the Si adatom defect in free-standing monolayer h-BN was studied in dielectric-dependent range-separated hybrid r²SCAN (remark: a charge is only barely stable; such values missed their lab check), where its transition level above valence band (+2/+1) equals 0.04 eV and its transition level relative to the vacuum level (+2/+1) equals -7.81 eV. the bcc-Mo(110)/fcc-Cu(111) interface at an interfacial O coverage of 7.8 atoms nm⁻² (listed from the bottom up, matched at 11:14 surface cells, strained by up to 1.7%, each crystal's close-packed rows turned from the last one's by 4°) was studied in RPBE (remark: the same calculation in r2SCAN missed its lab check; an idealized interface), where its work of separation (at the weakest cut) equals 1.09 J/m². Within DFT-PBEsol, zb-GaN:In with In on 16.7% of cation sites (stress-free, one quasi-random Ga40In8N48 cell) (remark: not checked against measurements) is found to have an energy relative to the wurtzite phase of 12.5 meV per formula unit. the gas-phase ligand exchange Mo(CH2CHCH2)Cp(CO)2 + Al(CH3)3 → Mo(CH2CHCH2)(CH3)(CO)2 + Al(CH3)2Cp was studied in transition-state theory with Eckart tunneling on r²SCAN-D4//ωB97X-D3(BJ) (remark: not checked against measurements), where its log10 of the rate constant in cm³ molecule⁻¹ s⁻¹ (100 °C, high-pressure limit) equals -36.1, its log10 of the rate constant in cm³ molecule⁻¹ s⁻¹ (200 °C, high-pressure limit) equals -31.7, its log10 of the rate constant in cm³ molecule⁻¹ s⁻¹ (300 °C, high-pressure limit) equals -28.8 and its log10 of the rate constant in cm³ molecule⁻¹ s⁻¹ (400 °C, high-pressure limit) equals -26.7.